| Compound | Space group | Functional | Remark | E_f [eV/atom] |
|---|---|---|---|---|
| Sr₃CoC₃P₃ | P6₃/m | r2SCAN+rVV10 | - | -0.31 |
| Sr₂HfTe₄ | Pbam | PET-OMAD-S (machine-learned potential) | - | -1.27 |
| ordered Hf₀.₇₅Zr₀.₂₅Se₃ | Cm | PET-MAD-S 1.6 (machine-learned potential) | doubtful: it includes the strain energy of another functional's geometry | -1.18 |
| MoIr5 | C2/m | PBEsol | - | -0.19 |